DFT results

* amorphous InGaZnO4, Zn atom (bonded to 5 O; to 4 O without the defect; 3.35 Å from the defect) at interstitial H (charge -1; as H on metal; nearest metals In at 1.9 Å, Ga at 2.0 Å, Zn at 2.6 Å, Ga at 3.1 Å and Zn at 3.4 Å): r2SCAN meta-GGA (remark: such values missed their lab check; a learned potential made the glass; usually not the lowest form at this charge) quadrupole coupling C_Q of ⁶⁷Zn -28.0 MHz, field-gradient asymmetry η 0.68